Compound & Space group & Case & Method & Remark & Result & observed \\
\hline
Cd₄Se₃S & Pm3̄m & neutral antisite selenium on the sulfur sublattice, 32-atom cell & RPBE+D3 & - & DOS within ~0.4 eV of EF 0.128 states/eV per atom & - \\
Ga₅AlAs₃Sb₃ & R3 & iron substituting for gallium (site 3 of 3), 1 in 10 & DFT (PBE) & - & DOS within ~0.4 eV of EF 0.229 states/eV per atom; spin polarisation near the Fermi level -28.72 %; net spin magnetisation per cell 3.656 μB; highest spin magnetic moment among all atomic sites 3.054 μB & - \\
Re₂C & P6₃/mmc & silver substituting for rhenium, 1 in 16 & DFT-LDA & - & DOS within ~0.4 eV of EF 0.365 states/eV per atom & - \\
TaMo₃ & Fm3̄m & - & DFT (PBEsol) & - & DOS within ~0.4 eV of EF 0.499 states/eV per atom; direction-averaged ωp 7.442 eV; orientation-averaged ρλ product 7.383 10⁻¹⁶ Ω m²; enthalpy of mixing ΔH_mix with respect to pure Im3̄m molybdenum and Im3̄m tantalum -116.0 meV/atom & - \\
IrPt & R-3m & - & optB88-vdW & - & DOS within ~0.4 eV of EF 1.258 states/eV per atom & - \\
Ru₄AsP & P4mm & tin substituting for arsenic, 1 in 4 & DFT (PBEsol) & - & DOS within ~0.4 eV of EF 0.997 states/eV per atom & - \\
HfTiB₄ & Immm & - & r2SCAN meta-GGA & - & DOS within ~0.4 eV of EF 0.114 states/eV per atom & - \\
RhNiPb₄ & I422 & - & DFT-LDA & - & DOS within ~0.4 eV of EF 0.568 states/eV per atom & - \\
CoCu₂S₄ & Imma & - & DFT-LDA & - & DOS within ~0.4 eV of EF 0.704 states/eV per atom & - \\
AlB₂ & P6/mmm & - & DFT (PBEsol) & - & DOS within ~0.4 eV of EF 0.127 states/eV per atom & - \\
ZrTiSe₄ & P2/m & neutral titanium self-interstitial, 24-atom cell & rev-vdW-DF2 & - & DOS within ~0.4 eV of EF 0.443 states/eV per atom & - \\
B20 MnSi & - & - & r2SCAN meta-GGA & - & DOS within ~0.4 eV of EF 0.466 states/eV per atom; spin polarisation near the Fermi level -4.95 %; highest spin magnetic moment among all atomic sites 2.063 μB & ordered moment = 0.4 μB (B20, for Mn, approximate, helical ordered state) \\
TaMoSe₄ & P6̄m2 & niobium substituting for tantalum, 1 in 4 & rev-vdW-DF2 & - & DOS within ~0.4 eV of EF 0.371 states/eV per atom & - \\
GeSb₂Te₄ & R3̄m & - & r2SCAN meta-GGA & - & DOS within ~0.4 eV of EF 0.447 states/eV per atom & - \\
TaPbS2 & P-6m2 & - & DFT-LDA & doubtful & DOS within ~0.4 eV of EF 0.287 states/eV per atom & - \\
TiMo₃S₄Se₄ & Pmm2 & neutral vacant selenium site (next to 1 Mo and 2 Ti), 24-atom cell & GFN1-xTB (tight binding) & doubtful: it relaxed to a cell whose proportions differ from the given one's by over 8% & DOS within ~0.4 eV of EF 0.501 states/eV per atom & - \\
CrMnO₄ & Cmmm & neutral vacant oxygen site (next to 2 Cr and 1 Mn), 24-atom cell & DFT (PBEsol) & - & DOS within ~0.4 eV of EF 0.414 states/eV per atom; spin polarisation near the Fermi level -62.23 %; net spin magnetisation per cell 4 μB; highest spin magnetic moment among all atomic sites 2.728 μB & - \\
Pd₃AgCu₂Sn₂ & Pm & - & DFT (PBE) & - & DOS within ~0.4 eV of EF 0.392 states/eV per atom & - \\
NiIr₃Ge₂Si₂ & Fmm2 & - & DFT (PBE) & - & DOS within ~0.4 eV of EF 0.482 states/eV per atom & - \\
MnFe₂Ni₉ & P4/mmm & - & r2SCAN meta-GGA & - & DOS within ~0.4 eV of EF 0.527 states/eV per atom; spin polarisation near the Fermi level -47.54 %; highest spin magnetic moment among all atomic sites 3.677 μB & - \\
Pt₃S₂Se₄ & C2/m & neutral antisite platinum on the sulfur sublattice, 27-atom cell & DFT-LDA & - & DOS within ~0.4 eV of EF 0.222 states/eV per atom & - \\
Mg3ZnSe4 & Pm-3m & - & PW91 & doubtful & DOS within ~0.4 eV of EF 0.064 states/eV per atom & - \\
PtPdSi₂ & P2₁/m & germanium substituting for silicon (site 1 of 2), 12.5% Ge & r2SCAN meta-GGA & - & DOS within ~0.4 eV of EF 0.244 states/eV per atom & - \\
TiZrCN & R3m & - & rev-vdW-DF2 & - & DOS within ~0.4 eV of EF 0.304 states/eV per atom & - \\